DFT results

compound; symmetry; case; functional; result
intermetallic Co₂PtNi(100); I4/mmm; film thickness 3.6 Å; LDA+SOC; magnetic moment 1.24 μB per atom
La4Ir8Si7Ge; I-42m; -; r2SCAN; formation energy -1.09 eV per atom